According to HSE, Ru$_{2}$Ta$_{2}$C$_{3}$ in P$\bar{1}$, triclinic has a calculated E$_{gap}$ of 0.00 eV.
At the HSE level, Pd$_{5}$Au$_{2}$Zn$_{2}$(1 0 0) in C2/m, monoclinic (11.2-Å-thick slab) shows a calculated E$_{gap}$ of 0.00 eV.
At the HSE level, TaNb$_{4}$Se$_{2}$S$_{2}$(0 0 1) in C2/m, monoclinic (13.9-Å-thick slab) shows a calculated E$_{gap}$ of 0.00 eV.
At the r²SCAN level, a thin (0001)-oriented layer of Ca$_{3}$Mg$_{4}$Y$_{2}$ (approximately 10 Å thick, indexed in the ordered unit cell, with Ba on the outermost Ca sites) shows a calculated E$_{gap}$ of 0.00 eV.
According to HSE, MgPt$_{2}$Si$_{2}$(0 1 0) in C2/m, monoclinic (13.7-Å-thick slab) has a calculated E$_{gap}$ of 0.00 eV.
At the HSE level, a (110) film of AgIn5 (about 9 Å thick, with Ga for the outermost In) shows a calculated E$_{gap}$ of 0.00 eV.
According to GGA-PBEsol, SrO$_{3}$(0 1 0) in Aea2, orthorhombic (12.9-Å-thick slab) has a calculated E$_{gap}$ of 2.31 eV.
At the HISS level, MgCu$_{2}$SiSe$_{3}$Te in Cm, monoclinic shows a calculated E$_{gap}$ of 2.26 eV.